Relaxed structures from a DFT study of Mg on Al's site at the Al core of the 90° Shockley partial in AlAs (F-43m)

They can include metastable forms and reference structures, such as a clean host or a free molecule. Learned potentials proposed many of the starting structures, and made any amorphous part.

The defect in the dipole's cell (Al287As288Mg, charge +3), relaxed in r2SCAN:
576
Lattice="19.6482 -19.728 0.0167 22.0094 19.728 -0.0284 0 0 16.0645" pbc="T T T"
Al 22.746 -16.015 0.012
As 15.682 -13.562 0.015
As 22.642 -13.559 0.013
Al 18.006 -12.734 0.012
Al 24.929 -12.702 0.011
As 10.987 -10.277 0.025
As 17.976 -10.269 0.007
As 24.902 -10.255 0.008
Al 20.298 -9.451 0.005
Al 27.21 -9.454 0.007
Al 13.317 -9.432 0.015
As 27.228 -7.001 0.005
As 13.349 -6.945 0.009
Al 15.705 -6.164 0.002
Al 29.535 -6.206 0.02
Al 8.62 -6.144 0.014
As 8.546 -3.672 0.005
As 15.829 -3.695 -0.001
As 29.601 -3.742 0.014
Al 3.818 -2.883 0.004
As 3.443 -0.432 0.036
As 18.519 -0.426 0.002
Al 1.098 0.42 0.002
As 35.479 2.829 0.009
As 21.177 2.874 -0.01
Al 23.517 3.715 -0.012
Al 37.804 3.705 -0.012
As 30.649 6.11 0.038
As 16.73 6.191 -0.002
As 23.629 6.171 -0.005
Al 19.042 6.997 -0.008
Al 25.963 6.985 0.002
Al 32.988 6.959 0.004
As 12.159 9.446 -0.01
As 19.06 9.448 0.002
As 26 9.45 -0.001
Al 14.462 10.236 0.026
Al 21.364 10.278 -0.007
Al 28.328 10.269 0.012
As 21.323 12.738 -0.01
As 28.307 12.741 -0.007
Al 16.723 13.49 -0.005
Al 23.63 13.558 -0.014
As 23.518 16.02 -0.025
Al 18.887 16.83 -0.024
Al 30.633 3.628 0.096
As 14.431 12.677 0.072
Al 31.92 -3.015 0.228
As 32.476 -0.609 0.741
As 34.778 -0.616 1.747
As 12.19 -3.544 1.94
As 28.839 -0.472 1.934
Al 24.363 0.429 1.922
Mg 11.035 0.59 1.928
As 16.989 -16.845 2.013
Al 19.299 -16.013 2.017
As 19.178 -13.557 2.017
As 26.085 -13.538 2.007
Al 14.477 -12.77 2.023
Al 21.485 -12.734 2.015
As 14.473 -10.285 2.02
As 21.452 -10.276 2.01
As 28.342 -10.28 2.015
Al 16.809 -9.458 2.017
Al 30.65 -9.505 2.009
Al 9.824 -9.426 2.036
Al 23.756 -9.447 2.012
As 30.64 -7.077 2.013
As 16.851 -6.984 2.016
As 23.786 -6.991 2.004
As 9.833 -6.928 2.026
Al 19.191 -6.17 2.007
Al 26.094 -6.181 2.005
Al 12.165 -6.062 1.993
As 5.035 -3.689 2.025
As 19.321 -3.705 2.004
As 26.189 -3.72 1.993
Al 35.149 -3.046 2.015
Al 7.369 -2.878 2.048
Al 14.62 -2.868 1.969
Al 21.665 -2.867 1.993
Al 28.496 -2.93 2.011
As 7.051 -0.403 1.998
As 14.97 -0.401 2.008
As 22.007 -0.416 1.967
Al 4.614 0.431 1.997
Al 17.396 0.436 1.996
Al 39.331 0.432 1.969
As 4.261 2.875 2.002
As 17.713 2.876 1.998
As 24.685 2.876 1.983
As 10.965 3.081 1.96
Al 34.199 3.579 2.019
Al 6.524 3.749 1.954
Al 20.048 3.706 1.994
Al 27.056 3.678 1.996
Al 13.232 3.838 2.034
As 27.136 6.146 2.005
As 34.149 6.075 2.003
As 20.162 6.161 2.002
As 13.304 6.259 2.002
Al 29.483 6.95 2.049
Al 8.728 7.01 1.994
Al 15.613 7.014 2.014
Al 22.48 6.996 2.002
As 15.616 9.448 2.029
As 29.51 9.437 2.021
As 22.516 9.457 2.003
Al 17.915 10.263 2.012
Al 24.836 10.279 2.005
As 17.871 12.714 2.013
As 24.809 12.746 1.998
Al 20.162 13.55 1.999
Al 27.13 13.567 2.003
As 20.045 16.008 1.985
Al 22.331 16.847 1.98
As 22.011 19.304 1.983
Al 32.933 -6.299 2.122
As 31.764 2.78 2.151
As 32.889 -3.865 2.265
Al 31.072 0.412 2.472
As 38.125 -0.424 3.917
Al 27.692 0.416 3.89
Al 35.742 0.416 3.883
As 20.462 -16.853 4.022
Al 22.754 -16.017 4.026
As 15.68 -13.571 4.023
As 22.636 -13.566 4.023
Al 18.005 -12.743 4.022
Al 24.928 -12.737 4.019
As 10.989 -10.291 4.037
As 17.979 -10.28 4.019
As 24.887 -10.29 4.017
Al 20.3 -9.458 4.017
Al 27.186 -9.483 4.016
Al 13.311 -9.421 4.02
As 20.34 -6.997 4.01
As 27.182 -7.048 4.014
As 13.33 -6.922 4.01
Al 29.497 -6.33 4.021
Al 22.656 -6.165 4.009
Al 8.671 -6.073 4.041
Al 15.687 -6.135 4.015
As 29.486 -3.914 4.003
As 36.287 -3.768 4.045
As 15.776 -3.653 4.007
As 22.78 -3.705 3.999
As 8.698 -3.553 4.046
Al 3.803 -2.889 4.022
Al 18.168 -2.869 4.001
Al 25.099 -2.878 3.997
As 3.496 -0.425 4.002
As 18.501 -0.417 3.998
As 25.386 -0.423 3.965
Al 1.149 0.425 3.993
Al 20.877 0.425 3.977
As 28.207 2.837 4.026
As 14.294 2.901 4.016
As 21.186 2.873 3.992
As 35.458 2.857 4.006
As 7.634 3.022 4.032
Al 16.613 3.71 4.015
Al 23.527 3.709 3.99
Al 37.801 3.697 3.985
Al 9.945 3.796 4.015
As 9.862 6.231 4.028
As 16.718 6.161 4.019
As 23.638 6.17 4.003
Al 32.989 6.945 4.019
Al 12.156 7.047 4.008
Al 19.028 6.982 4.012
Al 25.971 6.991 4.009
As 19.055 9.436 4.015
As 12.148 9.474 4.015
As 26.014 9.463 4.01
Al 14.467 10.224 4.045
Al 21.359 10.271 4.012
Al 28.346 10.293 4.023
As 21.319 12.732 4.006
As 28.348 12.783 4.011
Al 16.725 13.505 4.029
Al 23.625 13.554 4.003
As 23.508 16.016 3.991
Al 18.885 16.852 3.983
Al 11.147 -2.795 4.068
Al 13.897 0.46 4.05
Al 7.625 0.638 4.079
Al 30.62 3.62 4.147
As 30.644 6.101 4.08
As 14.448 12.655 4.088
Al 31.698 -3.039 4.266
As 11.512 -0.353 4.25
As 31.18 -0.622 4.799
As 28.867 -0.617 5.772
As 34.81 -0.48 5.923
Al 39.313 0.422 5.931
As 16.969 -16.854 6.022
Al 19.286 -16.025 6.027
As 19.169 -13.568 6.031
As 26.071 -13.516 6.043
Al 14.514 -12.735 6.032
Al 21.477 -12.743 6.031
As 14.491 -10.263 6.022
As 21.443 -10.286 6.027
As 28.336 -10.251 6.032
Al 23.747 -9.457 6.022
Al 30.648 -9.482 6.046
Al 9.824 -9.441 6.047
Al 16.822 -9.446 6.024
As 16.861 -6.977 6.011
As 23.771 -7.005 6.019
As 9.835 -6.946 6.047
Al 19.198 -6.166 6.014
Al 26.079 -6.208 6.022
As 26.151 -3.758 6.014
As 5.009 -3.711 6.031
As 19.325 -3.703 5.999
Al 28.461 -3.036 6
Al 7.334 -2.898 6.026
Al 21.667 -2.866 6.004
Al 35.128 -2.942 6.034
As 21.99 -0.415 5.989
Al 4.537 0.427 6.035
Al 17.402 0.433 6.021
Al 24.326 0.44 5.983
As 4.239 2.877 6.026
As 17.746 2.875 6.007
As 24.664 2.884 6.006
Al 20.067 3.706 6.003
Al 27.023 3.698 6.01
Al 34.278 3.69 6.05
Al 13.29 3.853 6.032
As 20.172 6.163 6.016
As 27.124 6.16 6.024
As 34.197 6.153 6.026
As 13.304 6.27 6.011
Al 8.711 7.044 6.021
Al 15.618 7.018 6.031
Al 22.487 6.993 6.013
As 29.503 9.445 6.037
As 22.518 9.453 6.017
Al 17.921 10.258 6.025
Al 24.836 10.271 6.018
As 17.883 12.703 6.025
As 24.8 12.736 6.012
Al 20.166 13.56 6.013
Al 27.119 13.55 6.015
As 20.047 16.021 5.994
Al 22.335 16.856 5.997
As 22.027 19.315 5.963
As 30.64 -7.049 6.051
Al 32.943 -6.288 6.108
Al 12.185 -6.125 6.055
As 12.246 -3.635 6.094
Al 14.652 -2.831 6.051
As 6.894 -0.435 6.082
As 15.025 -0.372 6.051
As 11.022 2.991 6.071
Al 6.491 3.775 6.07
Al 29.469 6.967 6.064
As 15.618 9.452 6.052
As 32.908 -3.851 6.194
As 31.944 2.832 6.17
Al 32.594 0.454 6.484
Al 11.437 0.628 6.506
As 25.538 -0.415 7.934
Al 27.928 0.421 7.904
Al 35.97 0.397 7.883
As 20.444 -16.856 8.037
Al 22.732 -16.017 8.05
As 15.683 -13.564 8.043
As 22.633 -13.56 8.04
Al 18.007 -12.738 8.042
Al 24.914 -12.692 8.04
As 17.977 -10.273 8.035
As 24.896 -10.246 8.033
Al 13.326 -9.464 8.042
Al 20.299 -9.453 8.034
Al 27.2 -9.433 8.035
As 13.372 -6.99 8.031
As 20.337 -6.989 8.026
As 27.224 -6.985 8.035
Al 15.714 -6.166 8.027
Al 22.656 -6.161 8.026
As 36.282 -3.788 8.022
As 15.845 -3.698 8.014
As 22.783 -3.696 8.015
As 29.601 -3.738 8.046
Al 10.84 -2.914 8.028
Al 18.208 -2.877 8.014
Al 25.107 -2.861 8.014
As 18.557 -0.43 7.988
As 38.28 -0.432 7.972
Al 1.131 0.42 8.024
Al 20.886 0.427 7.993
Al 13.922 0.674 8.028
As 35.48 2.829 8.04
As 7.645 2.929 8.05
As 21.191 2.875 8.013
As 28.235 2.858 7.998
As 14.422 3.055 8.023
Al 23.524 3.714 8.016
Al 37.806 3.703 8.017
Al 9.895 3.84 8.045
Al 16.716 3.782 8.024
As 16.76 6.216 8.034
As 23.631 6.17 8.025
As 9.856 6.262 8.025
Al 12.163 7.034 8.028
Al 19.061 7.016 8.028
Al 25.962 6.98 8.034
Al 32.987 6.952 8.038
As 25.993 9.443 8.032
As 12.156 9.46 8.029
As 19.071 9.464 8.035
Al 21.373 10.288 8.027
Al 28.32 10.254 8.046
As 21.327 12.747 8.023
As 28.288 12.721 8.032
Al 16.726 13.494 8.028
Al 23.634 13.565 8.022
As 23.518 16.027 8.008
Al 18.891 16.833 8.007
As 10.988 -10.288 8.059
Al 8.599 -6.184 8.056
Al 29.535 -6.203 8.053
As 8.502 -3.722 8.063
Al 3.817 -2.878 8.05
As 10.051 -0.553 8.052
As 3.494 -0.419 8.072
Al 7.854 0.483 8.137
Al 30.632 3.625 8.128
As 30.647 6.106 8.07
Al 14.464 10.242 8.062
As 14.433 12.682 8.106
Al 31.92 -3.014 8.26
As 32.477 -0.607 8.774
Al 11.519 0.601 9.562
As 34.781 -0.614 9.778
As 12.264 -3.64 9.943
As 15.129 -0.381 9.936
As 16.988 -16.845 10.045
As 19.177 -13.558 10.049
As 26.059 -13.506 10.036
Al 21.483 -12.734 10.05
As 21.449 -10.275 10.043
As 28.331 -10.245 10.041
Al 16.813 -9.463 10.047
Al 30.647 -9.495 10.047
Al 23.753 -9.443 10.044
As 30.64 -7.068 10.048
As 16.859 -6.99 10.042
As 23.783 -6.987 10.037
Al 19.196 -6.171 10.037
Al 26.09 -6.172 10.037
Al 12.191 -6.127 10.009
As 19.329 -3.705 10.03
As 26.186 -3.713 10.026
Al 35.151 -3.044 10.048
Al 21.67 -2.865 10.023
Al 28.495 -2.927 10.044
Al 14.675 -2.826 9.986
As 28.835 -0.47 9.968
As 22.014 -0.414 9.99
Al 17.466 0.432 9.98
Al 24.367 0.429 9.953
Al 39.343 0.433 9.996
As 4.221 2.873 10.038
As 17.77 2.878 10.027
As 24.687 2.877 10.016
As 11.006 2.959 10.009
Al 20.08 3.712 10.027
Al 27.057 3.678 10.029
Al 6.465 3.784 10.027
Al 13.271 3.839 10.015
As 27.136 6.145 10.038
As 34.15 6.071 10.037
As 20.179 6.168 10.034
As 13.303 6.261 10.041
Al 15.617 7.014 10.042
Al 22.491 7.002 10.035
Al 8.697 7.055 10.018
As 22.521 9.462 10.037
Al 17.916 10.267 10.044
Al 24.839 10.282 10.039
As 17.872 12.717 10.046
As 24.808 12.748 10.033
Al 20.163 13.553 10.033
Al 27.127 13.573 10.042
As 20.046 16.012 10.018
Al 22.332 16.851 10.016
As 22.029 19.309 10.007
Al 19.298 -16.015 10.051
Al 14.48 -12.78 10.056
As 14.479 -10.299 10.055
Al 9.824 -9.434 10.071
As 9.837 -6.938 10.061
As 5.027 -3.686 10.066
Al 7.341 -2.814 10.095
Al 4.609 0.429 10.105
Al 34.199 3.576 10.052
Al 29.483 6.946 10.082
As 15.617 9.45 10.062
As 29.51 9.432 10.055
Al 32.934 -6.294 10.155
As 6.969 -0.36 10.227
As 31.763 2.779 10.184
As 32.89 -3.861 10.298
Al 31.07 0.412 10.505
As 11.878 -0.427 11.775
As 38.129 -0.422 11.943
Al 27.687 0.417 11.926
Al 35.745 0.417 11.914
Al 27.178 -9.469 12.049
As 20.338 -6.994 12.047
As 27.178 -7.036 12.047
As 13.343 -6.944 12.043
Al 22.656 -6.163 12.045
Al 15.696 -6.143 12.038
As 29.485 -3.91 12.036
As 15.8 -3.662 12.024
As 22.777 -3.702 12.036
Al 18.187 -2.868 12.031
Al 25.096 -2.876 12.034
Al 11.192 -2.808 11.987
As 18.544 -0.418 12.012
As 25.379 -0.42 12.004
Al 1.131 0.425 12.043
Al 20.903 0.426 12.012
Al 14.128 0.454 11.986
As 14.35 2.901 12.001
As 21.2 2.875 12.033
As 35.459 2.857 12.04
As 7.569 3.014 12.033
Al 16.651 3.721 12.024
Al 23.536 3.712 12.028
Al 37.802 3.697 12.021
Al 9.847 3.831 12.018
As 16.73 6.168 12.046
As 23.645 6.174 12.038
As 9.857 6.262 12.004
Al 19.037 6.988 12.04
Al 25.977 6.996 12.043
Al 12.153 7.05 12.039
As 19.058 9.439 12.047
As 12.15 9.477 12.049
As 26.021 9.469 12.043
Al 21.361 10.274 12.044
As 21.318 12.732 12.04
As 28.36 12.795 12.041
Al 23.623 13.555 12.038
As 23.502 16.014 12.027
Al 18.885 16.852 12.016
As 20.449 -16.852 12.062
Al 22.742 -16.016 12.069
As 15.681 -13.57 12.062
As 22.63 -13.564 12.06
Al 18.006 -12.743 12.057
Al 24.919 -12.726 12.06
As 10.991 -10.294 12.071
As 17.979 -10.279 12.055
As 24.881 -10.28 12.053
Al 20.3 -9.457 12.053
Al 13.318 -9.434 12.056
Al 29.495 -6.326 12.055
Al 8.682 -6.037 12.066
As 36.287 -3.767 12.078
As 8.716 -3.508 12.066
Al 3.792 -2.88 12.063
As 3.459 -0.424 12.078
As 28.205 2.837 12.061
As 30.644 6.101 12.114
Al 32.989 6.943 12.052
Al 14.468 10.226 12.077
Al 28.352 10.304 12.054
As 14.449 12.656 12.121
Al 16.725 13.506 12.062
Al 30.619 3.62 12.181
Al 31.697 -3.037 12.299
Al 8.059 0.618 12.275
As 31.178 -0.621 12.833
Al 10.395 0.653 13.373
As 28.865 -0.617 13.806
As 16.857 -6.972 14.048
As 19.322 -3.698 14.041
Al 28.46 -3.036 14.034
Al 21.666 -2.864 14.044
As 34.81 -0.48 13.954
As 15.104 -0.43 14.034
As 21.981 -0.412 14.041
Al 17.474 0.428 14.039
Al 24.321 0.441 14.027
Al 39.299 0.421 13.968
As 17.741 2.875 14.041
As 24.664 2.886 14.046
As 10.966 2.975 13.986
Al 20.068 3.708 14.04
Al 27.024 3.701 14.046
Al 13.232 3.784 13.965
As 13.291 6.215 14.031
As 20.171 6.163 14.048
Al 8.709 7.045 14.021
Al 22.488 6.993 14.046
As 22.519 9.453 14.05
As 24.805 12.737 14.043
Al 20.161 13.553 14.046
Al 27.124 13.56 14.042
As 20.04 16.015 14.029
Al 22.328 16.852 14.031
As 22.003 19.311 14.004
As 16.966 -16.854 14.06
Al 19.283 -16.023 14.067
As 19.169 -13.565 14.069
As 26.07 -13.515 14.077
Al 14.514 -12.729 14.071
Al 21.479 -12.741 14.069
As 14.489 -10.256 14.067
As 21.443 -10.284 14.064
As 28.336 -10.25 14.054
Al 23.748 -9.457 14.062
Al 30.647 -9.482 14.077
Al 9.826 -9.428 14.076
Al 16.822 -9.442 14.059
As 23.771 -7.004 14.057
As 30.64 -7.05 14.083
As 9.84 -6.929 14.07
Al 32.943 -6.288 14.14
Al 19.195 -6.163 14.052
Al 26.079 -6.21 14.061
Al 12.188 -6.104 14.064
As 26.15 -3.76 14.051
As 5.021 -3.706 14.054
As 12.252 -3.61 14.071
Al 14.663 -2.882 14.065
Al 35.127 -2.942 14.067
Al 7.334 -2.83 14.056
As 6.832 -0.414 14.14
Al 4.533 0.427 14.101
As 4.238 2.879 14.062
Al 34.279 3.691 14.083
Al 6.498 3.771 14.064
As 27.126 6.163 14.058
As 34.198 6.154 14.059
Al 15.599 6.996 14.05
Al 29.471 6.972 14.097
As 15.61 9.434 14.081
As 29.507 9.452 14.068
Al 17.913 10.247 14.056
Al 24.838 10.273 14.05
As 17.878 12.694 14.058
As 32.908 -3.851 14.226
As 31.944 2.832 14.203
Al 32.594 0.455 14.516
As 10.554 -0.362 15.687
Al 27.928 0.422 15.939
Al 35.964 0.396 15.918
Al 25.107 -2.862 16.05
Al 10.862 -2.793 15.978
As 25.538 -0.416 15.971
As 38.27 -0.435 16.009
Al 8.137 0.439 16.004
Al 20.866 0.427 16.048
Al 14.325 0.658 16.012
As 7.667 2.881 16.037
As 28.237 2.859 16.031
As 14.308 3.04 16.039
Al 9.883 3.842 15.998
Al 16.664 3.754 16.045
As 9.856 6.263 16.023
Al 12.163 7.017 16.044
As 20.452 -16.852 16.075
As 20.335 -6.987 16.063
Al 22.655 -6.161 16.063
As 36.279 -3.792 16.055
As 22.783 -3.696 16.052
Al 18.198 -2.879 16.057
